Relaxed structures from a DFT study of interstitial H near the interface of SiO2 on the polar faces of Al0.25Ga0.75N

They can include metastable forms and reference structures, such as a clean host or a free molecule. Learned potentials proposed many of the starting structures, and made any amorphous part.

A periodic cell (Al20Ga59H7N75O73Si33, charge -1), relaxed in r2SCAN:
267
Lattice="11.4786 0 0 -0.4415 11.4701 0 0.8757 -0.6175 24.9292" pbc="T T T"
N 2.308 8.827 0.441
N 8.514 7.167 0.462
N 4.641 11.048 0.596
N 9.414 4.143 0.691
N 3.305 5.706 0.742
N 0.17 6.433 0.711
N 5.437 7.912 0.691
N 6.255 4.88 0.753
N 10.772 9.556 0.846
N 7.802 10.306 0.838
N 1.897 0.4 0.862
N 10.387 1.121 0.933
N 7.238 1.889 0.876
N 1.047 3.383 0.857
N 4.145 2.687 0.961
Ga 8.044 5.402 1.244
Ga 10.305 7.702 1.224
Ga 4.105 9.283 1.21
Ga 3.759 0.836 1.307
Ga 11.166 4.689 1.342
Ga 1.928 7.023 1.267
Ga 7.237 8.496 1.295
Al 1.07 10.054 1.282
Ga 6.81 0.067 1.351
Ga 9.027 2.38 1.409
Ga 2.797 3.964 1.438
Al 5.033 6.159 1.383
Al 9.5 10.844 1.435
Al 0.609 1.642 1.454
Ga 5.924 3.158 1.505
N 8.047 5.446 3.243
N 10.284 7.717 3.212
N 4.118 9.219 3.223
N 1.114 9.979 3.203
N 6.788 0.08 3.305
N 3.739 0.849 3.288
N 0.639 1.638 3.322
N 11.181 4.684 3.292
N 5.018 6.212 3.287
N 1.983 7.009 3.263
N 7.172 8.477 3.254
N 9.457 10.789 3.312
N 8.986 2.399 3.356
N 5.921 3.2 3.419
N 2.818 3.991 3.372
Ga 1.962 0.324 3.882
Ga 10.337 1.119 3.933
Ga 9.401 4.207 3.929
Al 6.332 4.972 3.925
Al 3.272 5.745 3.914
Ga 0.173 6.478 3.876
Ga 8.527 7.218 3.896
Al 5.436 7.983 3.867
Al 2.394 8.756 3.886
Ga 10.794 9.496 3.865
Ga 7.674 10.266 3.918
Ga 4.585 11.014 3.919
Ga 7.221 1.867 3.973
Ga 4.133 2.648 3.952
Ga 1.041 3.429 3.954
N 1.947 0.34 5.829
N 6.334 4.973 5.823
N 3.241 5.756 5.819
N 5.424 8.027 5.784
N 2.414 8.739 5.816
N 10.786 9.512 5.816
N 10.329 1.113 5.87
N 7.199 1.838 5.91
N 4.123 2.65 5.892
N 1.002 3.444 5.887
N 9.449 4.215 5.88
N 0.194 6.451 5.854
N 8.533 7.245 5.854
N 7.633 10.308 5.879
N 4.608 11.007 5.89
Al 1.935 6.984 6.428
Al 6.773 0.087 6.492
Ga 3.708 0.841 6.488
Ga 0.626 1.622 6.484
Ga 8.989 2.397 6.466
Ga 5.905 3.188 6.5
Ga 2.789 3.959 6.468
Al 11.191 4.698 6.462
Ga 8.086 5.463 6.528
Ga 5.019 6.247 6.513
Ga 10.314 7.743 6.468
Ga 7.184 8.505 6.504
Al 4.151 9.255 6.46
Ga 1.067 10.033 6.466
Ga 9.442 10.78 6.455
N 11.19 4.673 8.347
N 1.935 6.964 8.329
N 6.767 0.112 8.388
N 3.679 0.891 8.441
N 0.659 1.581 8.429
N 8.981 2.386 8.386
N 2.817 3.922 8.404
N 10.287 7.774 8.417
N 4.186 9.235 8.376
N 1.077 10.1 8.433
N 9.449 10.77 8.39
N 5.868 3.232 8.455
N 8.036 5.446 8.482
N 5.065 6.249 8.509
N 7.14 8.482 8.47
Ga 2.387 8.76 8.932
Ga 10.317 1.104 8.988
Ga 7.209 1.916 9.04
Al 4.121 2.679 8.965
Ga 9.422 4.17 9.029
Ga 0.128 6.467 8.96
Ga 7.669 10.285 9.009
Ga 4.564 11.05 9.042
Al 1.968 0.376 9.07
Ga 1.037 3.397 9.055
Ga 3.278 5.689 9.052
Ga 8.523 7.242 9.116
Ga 10.787 9.543 9.093
Al 6.318 4.953 9.159
Al 5.428 8.009 9.167
N 4.087 2.732 10.799
N 10.304 1.125 10.889
N 9.432 4.11 10.935
N 0.16 6.493 10.885
N 2.368 8.689 10.866
N 7.705 10.294 10.922
N 2.001 0.401 11.019
N 7.247 1.926 10.993
N 0.993 3.319 10.999
N 3.203 5.727 11.034
N 4.537 11.035 11.022
N 6.303 4.937 11.125
N 8.543 7.245 11.056
N 10.837 9.586 11.09
Al 1.88 6.959 11.219
N 5.348 8.081 11.158
Ga 6.8 0.113 11.519
Ga 11.192 4.677 11.546
Ga 3.816 1.014 11.572
Al 0.554 1.549 11.581
Al 9.02 2.377 11.566
Ga 5.807 3.082 11.628
Ga 1.193 10.061 11.593
Ga 9.44 10.839 11.568
Ga 2.75 3.897 11.685
Ga 8.154 5.408 11.675
Ga 7.223 8.543 11.691
Al 3.954 9.348 11.669
Ga 10.337 7.746 11.761
Ga 4.962 6.221 11.854
O 4.992 1.962 13.079
O 2.712 9.785 13.095
O 11.717 0.976 13.199
H 2.803 3.801 13.204
O 6.95 -0.058 13.287
O 9.307 2.143 13.252
O 11.341 5.141 13.283
H 10.54 7.866 13.274
O 8.651 5.225 13.389
O 7.543 8.921 13.453
O 4.905 6.06 13.677
O 9.1 11.044 13.703
Si 10.294 1.099 13.971
Si 7.516 10.419 14.032
Si 10.035 5.228 14.219
O 3.151 7.687 14.617
Si 5.118 2.265 14.712
Si 3.017 9.289 14.671
O 6.297 3.415 14.78
O 4.462 9.961 14.89
Si 4.04 6.361 15.025
O 10.036 6.564 15.167
O 3.665 2.709 15.251
O 10.098 4.005 15.259
O 2.952 5.194 15.319
O 10.565 1.454 15.513
O 5.551 0.967 15.574
O 6.964 10.504 15.554
O 1.077 3.212 15.684
O 1.907 9.69 15.762
O 7.667 5.669 15.856
Si 5.397 10.873 15.856
Si 2.604 3.735 15.972
Si 11.004 2.949 16.055
Si 7.008 4.164 16.059
Si 8.884 6.721 16.279
O 4.929 6.665 16.378
O 8.68 8.345 16.502
O 10.936 9.831 16.569
O 8.03 3.113 16.744
O 5.791 4.357 17.1
Si 0.98 9.574 17.11
Si 9.525 9.487 17.31
O 4.98 10.434 17.339
O 2.734 3.728 17.535
O 10.505 3.027 17.608
O 8.679 10.843 17.602
Si 5.427 5.811 17.727
O 9.363 6.214 17.737
O 1.011 8.154 17.873
Si 8.938 3.014 18.089
O 1.507 10.715 18.152
O 1.79 5.748 18.467
O 6.816 6.316 18.49
O 4.27 5.69 18.801
O 9.958 9.016 18.804
O 8.638 1.638 18.87
Si 3.017 4.568 18.948
Si 8.322 5.834 18.924
Si 5.055 10.751 18.929
Si 8.523 0.04 18.971
O 8.498 4.221 19.094
Si 1.315 7.101 19.103
O 7.031 -0.43 19.246
O 4.658 0.613 19.202
O 4.098 3.258 19.394
Si 1.862 -0.273 19.714
O 4.551 9.437 19.751
O 2.298 1.27 19.905
Si 3.862 1.818 19.96
O 2.452 7.805 20.033
O 11.502 6.842 20.118
Si 10.113 9.912 20.16
O 11.393 10.883 20.202
H 2.358 4.462 20.279
O 8.819 6.591 20.265
O 8.881 10.938 20.262
Si 3.281 9.014 20.672
O 2.349 10.336 20.726
Si 10.177 7.148 20.97
O 10.122 8.749 21.274
O 4.425 1.887 21.49
O 5.812 -0.293 22.089
O 3.633 8.585 22.218
O 10.1 6.461 22.49
Si 5.291 1.138 22.583
O 6.153 8.619 23.18
O 5.348 4.121 23.283
O 11.481 4.28 23.292
O 1.522 7.32 23.274
O 6.498 1.891 23.387
O 10.217 1.903 23.39
O 8.791 4.087 23.388
O 2.758 4.685 23.383
O 7.419 6.242 23.389
O 1.574 0.884 23.513
O 4.709 6.567 23.543
O 8.758 8.325 23.542
Si 2.696 8.37 23.529
Ga 6.042 10.359 23.531
O 8.228 -0.572 23.573
Si 8.982 6.737 23.63
O 2.034 9.867 23.646
O 10.368 10.339 23.624
O 4.166 0.649 23.74
Ga 7.035 3.677 23.726
Ga 1.198 5.568 23.668
Si 10.221 3.449 23.799
Si 6.168 7.211 23.839
Ga 11.308 0.583 23.875
Si 4.216 5.046 23.865
Si 2.75 -0.057 24.023
Si 8.892 9.845 23.99
H 8.069 1.245 24.779
H 1.957 2.76 24.76
H 11.593 9.03 24.753
H 5.105 2.114 24.876

A periodic cell (Al20Ga59H7N75O73Si33, charge -1), relaxed in r2SCAN:
267
Lattice="11.4786 0 0 -0.4415 11.4701 0 0.8757 -0.6175 24.9292" pbc="T T T"
N 8.518 7.211 0.516
N 2.298 8.844 0.458
N 4.624 11.08 0.586
N 9.433 4.169 0.735
N 0.168 6.45 0.748
N 5.414 7.962 0.718
N 7.232 1.934 0.844
N 3.284 5.76 0.828
N 7.783 10.35 0.847
N 1.88 0.419 0.871
N 10.378 1.15 0.949
N 4.15 2.726 0.92
N 1.059 3.404 0.887
N 10.761 9.585 0.862
Ga 4.097 9.326 1.23
Ga 6.791 0.122 1.344
Ga 3.756 0.887 1.288
N 6.287 5.03 1.284
Ga 8.075 5.443 1.306
Ga 1.915 7.05 1.32
Ga 10.302 7.729 1.253
Ga 7.219 8.532 1.329
Al 1.06 10.077 1.302
Ga 9.01 2.414 1.431
Ga 5.927 3.235 1.443
Ga 11.173 4.702 1.386
Al 0.602 1.668 1.475
Ga 2.816 3.99 1.475
Al 5.003 6.245 1.489
Al 9.485 10.873 1.45
N 10.293 7.759 3.237
N 4.105 9.271 3.242
N 1.11 10.01 3.219
N 6.785 0.109 3.302
N 3.727 0.884 3.277
N 0.636 1.664 3.34
N 11.202 4.707 3.329
N 8.139 5.498 3.322
N 1.959 7.05 3.306
N 7.166 8.51 3.282
N 9.452 10.817 3.325
N 8.987 2.426 3.375
N 5.91 3.176 3.413
N 2.826 4.021 3.405
N 4.949 6.318 3.385
Al 6.333 5.008 3.725
Ga 1.964 0.354 3.884
Ga 10.332 1.146 3.943
Ga 0.163 6.509 3.904
Ga 8.537 7.26 3.93
Al 5.423 8.041 3.91
Al 2.389 8.791 3.907
Ga 10.794 9.53 3.879
Ga 7.666 10.299 3.924
Ga 4.578 11.061 3.915
Ga 7.211 1.897 3.973
Ga 4.147 2.673 3.956
Ga 1.053 3.452 3.972
Ga 9.421 4.231 3.965
Al 3.252 5.786 3.956
N 1.951 0.365 5.837
N 6.337 4.998 5.754
N 5.427 8.073 5.819
N 2.413 8.767 5.839
N 10.787 9.539 5.833
N 10.333 1.133 5.883
N 7.206 1.859 5.92
N 4.122 2.671 5.905
N 1.004 3.463 5.907
N 9.461 4.229 5.913
N 3.226 5.78 5.856
N 0.19 6.476 5.885
N 8.536 7.286 5.886
N 7.633 10.34 5.89
N 4.608 11.039 5.894
Al 1.931 7.01 6.447
Al 6.773 0.116 6.491
Ga 3.712 0.868 6.487
Ga 0.628 1.643 6.485
Ga 8.99 2.417 6.468
Ga 5.915 3.232 6.457
Ga 2.792 3.979 6.47
Al 11.195 4.718 6.477
Ga 8.071 5.482 6.489
Ga 5.036 6.26 6.467
Ga 10.313 7.77 6.481
Ga 7.187 8.539 6.516
Al 4.15 9.289 6.469
Ga 1.066 10.061 6.468
Ga 9.44 10.804 6.459
N 6.769 0.128 8.394
N 3.682 0.906 8.449
N 0.662 1.597 8.434
N 8.988 2.402 8.393
N 5.878 3.252 8.438
N 2.82 3.938 8.41
N 11.197 4.689 8.364
N 1.936 6.987 8.353
N 10.29 7.794 8.432
N 4.187 9.258 8.386
N 1.076 10.12 8.44
N 9.45 10.788 8.403
N 8.044 5.465 8.468
N 5.075 6.267 8.496
N 7.145 8.506 8.486
Al 4.133 2.698 8.939
Ga 2.39 8.787 8.927
Ga 10.321 1.124 8.982
Ga 7.213 1.935 9.02
Ga 1.044 3.411 9.049
Ga 9.422 4.188 9.018
Ga 3.293 5.705 9.027
Ga 0.126 6.484 8.96
Ga 7.668 10.305 9.011
Ga 4.57 11.066 9.037
Al 1.969 0.392 9.061
Al 6.331 4.972 9.125
Ga 8.523 7.256 9.106
Al 5.431 8.025 9.15
Ga 10.79 9.559 9.087
N 4.098 2.745 10.78
N 10.312 1.136 10.891
N 9.442 4.12 10.937
N 0.165 6.506 10.889
N 2.371 8.708 10.864
N 7.702 10.308 10.933
N 2.002 0.408 11.017
N 7.262 1.932 10.982
N 1.003 3.325 10.999
N 3.216 5.738 11.023
N 4.541 11.039 11.031
N 6.325 4.948 11.097
N 8.547 7.257 11.055
N 10.839 9.594 11.093
Al 1.891 6.971 11.177
N 5.351 8.092 11.155
Ga 6.801 0.131 11.527
Ga 3.816 1.022 11.519
Ga 11.207 4.688 11.527
Ga 9.444 10.846 11.533
Al 0.561 1.557 11.573
Al 9.028 2.386 11.56
Ga 5.829 3.099 11.573
Ga 1.189 10.068 11.587
Ga 2.762 3.909 11.654
Ga 8.168 5.421 11.661
Ga 7.227 8.552 11.685
Al 3.954 9.351 11.66
Ga 4.985 6.227 11.799
Ga 10.34 7.755 11.755
O 5.059 1.964 13.03
O 2.665 9.76 13.118
O 11.718 0.97 13.193
H 2.817 3.797 13.173
O 6.949 -0.052 13.301
O 9.306 2.137 13.256
O 11.38 5.131 13.277
H 10.534 7.866 13.272
O 8.68 5.251 13.386
O 7.527 8.919 13.459
O 4.995 6.023 13.63
O 9.092 11.039 13.749
Si 10.294 1.084 13.961
Si 7.508 10.414 14.04
Si 10.07 5.23 14.194
Si 5.19 2.252 14.64
O 3.267 7.68 14.597
Si 2.994 9.262 14.677
O 6.367 3.392 14.767
O 4.391 10.018 14.909
Si 4.135 6.344 14.953
O 3.716 2.698 15.143
O 10.137 3.996 15.235
O 2.989 5.218 15.234
O 10.08 6.543 15.183
O 10.615 1.45 15.502
O 5.588 0.996 15.566
O 6.923 10.471 15.561
O 1.138 3.23 15.674
Si 2.674 3.737 15.811
O 1.869 9.504 15.816
Si 5.373 10.895 15.849
O 7.736 5.566 15.894
Si 11.054 2.945 16.014
Si 7.105 4.052 16.064
O 5.026 6.573 16.331
Si 8.926 6.651 16.291
O 8.6 8.246 16.519
O 10.894 9.618 16.642
O 8.116 2.98 16.733
O 5.902 4.252 17.138
Si 0.941 9.337 17.154
O 4.898 10.522 17.337
O 2.953 3.772 17.381
Si 9.443 9.367 17.351
O 10.61 3.041 17.581
O 8.589 10.723 17.632
Si 5.566 5.749 17.66
O 9.444 6.169 17.749
O 1.033 7.872 17.891
Si 9.05 2.942 18.071
O 1.42 10.466 18.231
O 6.895 6.263 18.484
Si 3.11 4.586 18.745
O 4.36 5.621 18.72
O 9.843 8.88 18.847
O 8.857 1.565 18.873
Si 8.404 5.762 18.928
Si 4.908 10.969 18.89
Si 8.447 0.015 18.965
O 8.565 4.149 19.046
O 1.803 5.507 18.987
O 4.447 0.844 19.056
O 6.871 -0.092 19.179
Si 1.341 7.032 19.276
Si 1.663 -0.414 19.743
O 3.386 3.394 19.789
O 4.419 9.674 19.753
O 2.042 1.152 19.871
Si 3.533 1.802 20.018
O 2.549 7.81 20.006
Si 9.929 9.806 20.188
O 11.172 10.825 20.169
O 8.871 6.477 20.29
O 11.534 6.848 20.263
O 8.637 10.758 20.27
Si 3.25 9.084 20.724
O 2.15 10.274 20.809
Si 10.155 7.09 21.073
H 7.042 3.988 21.271
O 10.03 8.687 21.325
O 4.235 1.767 21.458
O 5.639 -0.454 22.052
O 3.614 8.595 22.233
Si 5.188 1.015 22.504
O 10.071 6.428 22.571
Ga 7.015 3.572 22.746
O 6.465 1.79 23.074
O 6.123 8.591 23.182
O 11.447 4.301 23.323
O 1.561 7.267 23.27
O 10.217 1.933 23.39
O 2.814 4.632 23.438
O 7.426 6.259 23.43
O 1.553 0.868 23.493
O 4.733 6.5 23.531
Ga 6.002 10.333 23.522
O 7.739 10.884 23.531
O 8.684 4.016 23.575
O 8.761 8.341 23.577
Si 2.688 8.357 23.566
O 10.33 10.377 23.614
O 4.131 0.626 23.738
O 5.459 4.019 23.675
Ga 1.238 5.519 23.735
Si 8.962 6.754 23.714
O 2.002 9.848 23.665
Ga 11.288 0.613 23.903
Si 10.173 3.471 23.853
Si 6.161 7.194 23.873
Si 2.713 -0.07 24.041
Si 4.27 4.998 23.976
Si 8.863 9.87 24.002
H 8.095 1.313 24.747
H 5.089 2.233 24.837
H 1.978 2.791 24.791
H 11.579 9.057 24.77

A periodic cell (Al20Ga59H7N75O73Si33, net moment 1 μB), relaxed in r2SCAN:
267
Lattice="11.4786 0 0 -0.4415 11.4701 0 0.8757 -0.6175 24.9292" pbc="T T T"
N 8.52 7.215 0.508
N 2.301 8.845 0.454
N 4.625 11.08 0.578
N 9.441 4.167 0.735
N 0.175 6.445 0.733
N 5.418 7.962 0.705
N 7.232 1.939 0.838
N 3.28 5.769 0.839
N 7.783 10.357 0.842
N 1.877 0.417 0.865
N 10.379 1.15 0.937
N 4.147 2.726 0.911
N 1.061 3.4 0.877
N 10.759 9.582 0.854
N 6.291 5.024 1.1
Ga 10.313 7.73 1.242
Ga 4.093 9.33 1.222
Ga 6.789 0.118 1.336
Ga 3.749 0.878 1.278
Ga 8.123 5.458 1.287
Ga 1.907 7.062 1.319
Ga 7.223 8.545 1.319
Al 1.059 10.076 1.295
Ga 9.018 2.407 1.425
Ga 5.916 3.196 1.445
Ga 11.186 4.702 1.382
Al 9.487 10.874 1.444
Al 0.602 1.664 1.468
Ga 2.808 3.989 1.47
Al 4.976 6.277 1.472
N 10.286 7.746 3.226
N 4.11 9.257 3.233
N 1.11 10.006 3.212
N 6.78 0.12 3.293
N 3.733 0.887 3.268
N 0.634 1.664 3.332
N 11.188 4.709 3.321
N 8.066 5.482 3.285
N 1.969 7.045 3.301
N 7.166 8.514 3.271
N 9.452 10.817 3.317
N 8.982 2.425 3.365
N 5.918 3.233 3.389
N 2.821 4.018 3.395
N 5 6.271 3.355
Ga 1.963 0.353 3.882
Ga 10.333 1.143 3.943
Al 6.33 5.004 3.924
Al 3.257 5.776 3.947
Ga 0.166 6.507 3.906
Ga 8.527 7.26 3.917
Al 5.432 8.035 3.904
Al 2.389 8.79 3.908
Ga 10.791 9.526 3.876
Ga 7.666 10.307 3.923
Ga 4.578 11.055 3.915
Ga 7.212 1.903 3.968
Ga 4.14 2.675 3.951
Ga 1.044 3.449 3.973
Ga 9.409 4.227 3.951
N 1.949 0.364 5.83
N 6.334 4.996 5.826
N 3.235 5.78 5.843
N 5.425 8.061 5.808
N 2.413 8.766 5.833
N 10.784 9.537 5.825
N 10.329 1.135 5.877
N 7.198 1.864 5.907
N 4.127 2.672 5.893
N 1.004 3.464 5.901
N 9.452 4.235 5.895
N 0.191 6.475 5.877
N 8.532 7.276 5.869
N 7.63 10.338 5.882
N 4.606 11.036 5.887
Al 1.932 7.01 6.445
Al 6.771 0.114 6.491
Ga 3.709 0.865 6.489
Ga 0.626 1.642 6.488
Ga 8.988 2.418 6.469
Ga 5.908 3.212 6.5
Ga 2.792 3.979 6.472
Al 11.193 4.718 6.475
Ga 8.088 5.487 6.529
Ga 5.021 6.272 6.514
Ga 10.313 7.77 6.481
Ga 7.186 8.537 6.516
Al 4.148 9.287 6.47
Ga 1.065 10.059 6.471
Ga 9.439 10.804 6.461
N 1.936 6.984 8.345
N 6.768 0.129 8.39
N 3.681 0.907 8.444
N 0.66 1.596 8.431
N 8.985 2.403 8.389
N 2.82 3.938 8.407
N 11.193 4.689 8.358
N 10.288 7.794 8.427
N 4.186 9.256 8.383
N 1.076 10.118 8.437
N 9.448 10.787 8.398
N 5.875 3.248 8.454
N 8.045 5.465 8.482
N 5.07 6.267 8.511
N 7.143 8.503 8.48
Ga 2.388 8.783 8.933
Ga 10.319 1.122 8.987
Ga 7.215 1.929 9.036
Al 4.126 2.695 8.954
Ga 9.425 4.184 9.031
Ga 3.283 5.705 9.045
Ga 0.126 6.484 8.963
Ga 7.667 10.305 9.015
Ga 4.568 11.066 9.042
Al 1.968 0.39 9.066
Ga 1.041 3.41 9.052
Al 6.329 4.971 9.144
Ga 8.525 7.261 9.119
Ga 10.789 9.559 9.093
Al 5.43 8.029 9.163
N 4.094 2.745 10.789
N 10.309 1.135 10.891
N 9.441 4.118 10.942
N 0.162 6.505 10.889
N 2.369 8.705 10.867
N 7.701 10.307 10.933
N 2.002 0.408 11.017
N 7.261 1.931 10.989
N 1 3.324 10.997
N 3.21 5.738 11.032
N 4.539 11.04 11.03
N 6.324 4.946 11.105
N 8.546 7.258 11.06
N 10.837 9.595 11.093
Al 1.885 6.972 11.202
N 5.349 8.094 11.157
Ga 6.8 0.127 11.533
Ga 3.815 1.022 11.535
Ga 11.205 4.687 11.534
Ga 9.442 10.847 11.549
Al 0.559 1.555 11.576
Al 9.027 2.384 11.569
Ga 5.825 3.097 11.586
Ga 1.188 10.07 11.597
Ga 2.756 3.907 11.665
Ga 8.168 5.421 11.671
Ga 7.225 8.552 11.693
Al 3.951 9.352 11.667
Ga 4.983 6.227 11.809
Ga 10.339 7.757 11.762
O 5.055 1.958 13.032
O 2.661 9.767 13.117
O 11.717 0.962 13.192
H 2.807 3.791 13.182
O 6.947 -0.059 13.304
O 9.308 2.134 13.262
O 11.387 5.137 13.279
H 10.542 7.87 13.277
O 8.688 5.25 13.388
O 7.53 8.915 13.463
O 4.995 6.019 13.633
O 9.092 11.036 13.742
Si 10.296 1.082 13.967
Si 7.507 10.41 14.045
Si 10.078 5.23 14.2
Si 5.188 2.251 14.645
O 3.263 7.68 14.58
Si 2.994 9.263 14.676
O 6.368 3.391 14.761
O 4.394 10.015 14.902
Si 4.13 6.346 14.953
O 3.716 2.699 15.145
O 10.141 3.993 15.234
O 2.986 5.219 15.235
O 10.084 6.544 15.184
O 10.617 1.446 15.506
O 5.589 0.994 15.566
O 6.923 10.469 15.565
O 1.139 3.227 15.676
Si 2.673 3.738 15.813
O 1.874 9.505 15.817
Si 5.371 10.893 15.847
O 7.736 5.569 15.889
Si 11.055 2.943 16.017
Si 7.104 4.055 16.058
O 5.02 6.583 16.33
Si 8.926 6.652 16.289
O 8.601 8.248 16.517
O 10.897 9.617 16.64
O 8.113 2.984 16.732
O 5.897 4.259 17.128
Si 0.943 9.338 17.154
Si 9.446 9.368 17.348
O 4.886 10.522 17.333
O 2.951 3.773 17.383
O 10.607 3.042 17.583
O 8.595 10.725 17.63
Si 5.563 5.755 17.655
O 9.443 6.169 17.748
O 1.04 7.874 17.892
Si 9.047 2.944 18.07
O 1.419 10.467 18.234
O 6.892 6.266 18.482
Si 3.111 4.591 18.744
O 4.361 5.626 18.719
O 9.845 8.88 18.847
O 8.853 1.568 18.874
Si 8.4 5.762 18.922
Si 4.907 10.972 18.884
Si 8.446 0.017 18.959
O 8.559 4.149 19.049
O 1.804 5.509 18.994
O 4.448 0.848 19.064
O 6.87 -0.091 19.17
Si 1.343 7.034 19.275
Si 1.659 -0.41 19.742
O 3.387 3.4 19.793
O 4.419 9.679 19.753
O 2.035 1.157 19.869
Si 3.524 1.807 20.012
O 2.545 7.813 20.019
Si 9.925 9.808 20.185
O 11.171 10.824 20.179
O 8.866 6.472 20.29
O 11.535 6.852 20.262
O 8.634 10.76 20.268
Si 3.248 9.093 20.718
O 2.151 10.285 20.814
Si 10.152 7.093 21.059
H 7.037 3.996 21.269
O 10.018 8.688 21.325
O 4.214 1.774 21.464
O 5.66 -0.437 22.033
O 3.621 8.619 22.236
Si 5.172 1.014 22.492
O 10.073 6.43 22.565
Ga 7.022 3.568 22.734
O 6.421 1.817 23.094
O 6.133 8.599 23.172
O 11.452 4.298 23.323
O 1.587 7.242 23.259
O 10.21 1.933 23.39
O 2.854 4.598 23.444
O 7.434 6.262 23.428
O 8.179 -0.568 23.539
O 1.557 0.873 23.49
O 4.733 6.508 23.52
Ga 6.003 10.341 23.504
O 8.671 4.003 23.617
Si 2.689 8.356 23.554
O 8.757 8.351 23.581
O 10.332 10.379 23.609
O 4.133 0.598 23.734
Ga 1.266 5.498 23.718
Si 8.968 6.768 23.699
O 1.978 9.835 23.671
O 5.568 4.091 23.797
Ga 11.292 0.613 23.885
Si 10.179 3.468 23.852
Si 6.166 7.201 23.854
Si 2.705 -0.082 24.033
Si 4.294 5.009 23.992
Si 8.863 9.882 23.995
H 8.092 1.313 24.74
H 5.098 2.218 24.827
H 1.979 2.784 24.781
H 11.58 9.058 24.762
